Simulation summary

formula	space group	system	theory	remark	result
CuPt-type In$_{0.5}$Al$_{0.5}$P	-	(0001) in-plane biaxial strain of -1%	PET-OMat-S+D3(BJ) (machine-learned potential)	without LO-TO splitting	maximum zone-center phonon frequency (no LO-TO splitting) 427 cm^-1
wurtzite GaSb	P63mc	-	vdW-DF-C09	-	energy difference ΔE with respect to the zincblende phase 15.44 meV/atom
ZrMo3S4Se2Te2	P1	-	HSE06+D3(BJ)	doubtful: it includes the strain energy of another functional's geometry	mixing energy relative to Mo$_2$S$_2$SeTe and Zr$_2$S$_2$SeTe in the Cm structure 85.69 meV/atom
La2SeO5	Aem2	-	HSE06+D3(BJ)	-	E$_{form}$ -2.7 eV per atom